Computed values

DFT (r2SCAN) run on monoclinic HfO2, mercury dopant on a hafnium site (Hg_Hf), net magnetization 1 μB (q = -1), 0 μB (q = -2) (remark: the host also self-traps holes; such barriers missed their lab check, and real ones can be far lower) finished: Marcus capture barrier (hole capture at charge -2) = 0.01 eV
transition-state theory on rev-vdW-DF2//r²SCAN+rVV10 run on bare (110) face of NiAl, MoCl5 adsorbed on a full inhibitor layer of aniline (bound by aniline → C6H6N* + ½ H2; 4.3 per nm²), less one molecule per cell,, 0.92 nm² of surface per supercell (remark: not checked against measurements; the inhibitors move aside, over an unknown barrier; with estimated vibrations) finished: Arrhenius activation energy of molecular desorption (400 °C) = 1.93 eV, log10 of the rate constant of molecular desorption in s⁻¹ (250 °C) = -0.9, log10 of the rate constant of molecular desorption in s⁻¹ (400 °C) = 3.3, log10 of the rate constant of molecular desorption in s⁻¹ (550 °C) = 5.9
r²SCAN with half a core hole run on Ga2O3 in the amorphous phase, O atom (neighbours Ga at 1.94 Å (which has 5 O), Ga at 1.97 Å (4 O), Ga at 2.03 Å (6 O), Ga at 2.06 Å (5 O)), melt-quench model no. 2, without defects, 1 eV smearing, energy calibration from the experimental ZnO peak position (remark: such values missed their lab check; a learned potential made the glass) finished: onset of the O K-edge absorption (where the cross-section reaches 0.25 Mb) = 533.14 eV, centroid of the O K-edge absorption (over 528 to 548 eV) = 539.43 eV, peak energy of the O K-edge absorption (1st of 3 peaks) = 535.7 eV, peak energy of the O K-edge absorption (2nd of 3 peaks) = 539.9 eV, peak energy of the O K-edge absorption (3rd of 3 peaks) = 543.7 eV
transition-state theory on rev-vdW-DF2//r²SCAN+rVV10 (no better than guessing on published processes) run on bare WC(0001), ending in W versus amorphous SiO2 with 4.1 OH per nm², initial uptake of MoOCl4 with no inhibitor, precursor partial pressure 10 Pa (remark: this method missed its lab check on sticking probabilities; first steps on ideal surfaces, not a film's selectivity; one patch of a glass that a learned potential made; the slab has a lower form; this approach missed its lab check on selectivity; uptake on WC(0001) may be too high) finished: log10 of the uptake rate on WC(0001) over that on SiO2 (250 °C) = 2.3, log10 of the uptake rate on WC(0001) over that on SiO2 (400 °C) = 2.9, log10 of the uptake rate on WC(0001) over that on SiO2 (550 °C) = 3.2
LAK ΔSCF on r²SCAN geometries run on amorphous InGaZnO4 of low density (4.75 g/cm³), O atom (neighbours Ga at 1.83 Å (which has 4 O), Zn at 1.90 Å (4 O), Ga at 1.96 Å (3 O); 2.8 Å from the defect) at interstitial H (charge -1; as H on metal; nearest metals Ga at 1.5 Å, Ga at 3.6 Å, Ga at 3.6 Å and Zn at 3.9 Å) (remark: not checked against measurements; a learned potential made the glass; usually not the lowest form at this charge; without the cell's charged background, about 0.2 eV higher per unit of positive charge) finished: core-level O 1s binding-energy shift (relative to its element's mean in the defect-free film) = 0.69 eV
r²SCAN-D4//ωB97X-D3(BJ) run on gas-phase dissociative electron attachment e⁻ + WCl5(NEtMe) → WCl5⁻ + NEtMe (remark: not checked against measurements) finished: thermochemical threshold energy at 0 K = -0.91 eV
r²SCAN+rVV10//rev-vdW-DF2 run on reaction acac* + HI* → Hacac* + I* on Ru(0001), Hacac: acetylacetone (enol), acac: acetylacetonate (remark: the same calculation in rev-vdW-DF2 missed its lab check; a lower minimum lies just before the saddle; the top lies below the separated reactants or products) finished: activation barrier from the separately adsorbed reactants = -0.12 eV
ωB97M-V without VV10//ωB97X-D3(BJ) run on gaseous ZrCl2(OiPr), name: dichloro(isopropoxo)zirconium (remark: not checked against measurements) finished: mean static electronic polarizability = 17.4 Å³